Crystal, Space group, System, Functional, Result
LiPt2Ga, P4/mmm, "(111) surface, slab: large", RPBE, H adsorption energy (RPBE) -0.46 eV; S adsorption energy (RPBE) -1.05 eV; ΔE_H* − ΔE_S* (RPBE) 0.59 eV
TaIn3O7, "P-1, #2", -, HSE06, theoretical minimum direct band gap 3.10 eV; bandgap calculated with spin–orbit coupling (SOC) 3.09 eV